First-principles data

Within PBEsol, Pb2Hg3Te5 [I-4m2] (remark: without LO-TO splitting) is found to have an ω_max(Γ) of 129 cm-1.
Within N12, Pd2PtAg [P4/mmm] is found to have an elastic-constant Debye temperature TD of 266.9 K.
CaSnF6 [P312] was studied in r²SCAN+D3(BJ) (remark: without LO-TO splitting), where its ω_max(Γ) equals 598 cm-1.
Ti2PdNi3Al2 [P-4m2] was studied in AM05, where its cell volume per atom equals 13 Å³ per atom.
TaCu2 [Fmmm] was studied in PBEsol (remark: doubtful: it relaxed to a cell whose proportions differ from the given one's by over 8%), where its calculated Eg equals 0.0 eV.
Within PBEsol, Cu2CaCl4 [P-42m] is found to have a me* of 0.37 mₑ.
Within PBEsol, BaHN [I4mm] is found to have a ΔHf of -0.7 eV per atom. Measurements on BaHN (Fm-3m) find a formation enthalpy of -53.8 kcal/mol, or -0.778 eV/atom (298 K).
ordered NbW0.5Mo0.5 [P4mm] was studied in r²SCAN, where its ρab (phonon-limited, 300 K) equals 4.779 uOhm cm, its phonon-limited electrical resistivity ρc at 300 K equals 5.416 uOhm cm, its electron-phonon coupling strength λ equals 0.276 and its average distance an electron travels between collisions at 300 K equals 15.29 nm.
ordered Sn0.125Ge0.125Si0.75 [Pmm2] (+4.5% [010]/[001] shear strain) was studied in r²SCAN, where its strain energy per atom equals 9.672 meV per atom and its stress in shear equals 3.123 GPa.
RhZn2Ga [P4/mmm] (cell parameters taken from RhCu2Ga) was studied in HSE06, where its calculated Eg equals 0.0 eV.
Ca2MgSe3 [P-3m1] was studied in PBEsol, where its minimum optical phonon frequency ω_min at the Γ point (imaginary modes negative) equals 91.60 cm-1, its average electronic part of the relative permittivity equals 6.131, its linear CTE α_avg (300 K) equals 15.39 ×10⁻⁶ K⁻¹, its in-plane (⊥ c) coefficient of linear thermal expansion at 300 K equals 15.58 ×10⁻⁶ K⁻¹, its linear expansion coefficient α∥c at 300 K equals 15.01 ×10⁻⁶ K⁻¹ and its Gruneisen gamma at 300 K equals 1.547.
BaHgPH [P4/nmm] was studied in mBEEF, where its ΔHf equals -0.5 eV per atom.
Within SevenNet-0 (machine-learned potential), WGe2 [I4/mmm] is found to have a cell volume per atom of 16 Å³ per atom.
ordered Rb0.5Cs0.5PbAs [C2/m] was studied in LDA, where its minimum optical phonon frequency ω_min at the Γ point (imaginary modes negative) equals 35.04 cm-1.
KLiSnS2 [C2/m] was studied in PBEsol+D3, where its ΔHf equals -1.0 eV per atom.
Mo3SSe4Te [Cm] (biaxially strained by -3.6% in the (100) plane) was studied in r²SCAN+D3(BJ), where its unit-cell edge length a equals 13.41 Å, its b lattice parameter equals 3.200 Å, its unit-cell parameter c equals 9.770 Å, its density equals 6.996 g/cm³, its mean nearest-neighbor separation equals 2.487 Å and its minimum first-shell distance around Se equals 2.502 Å.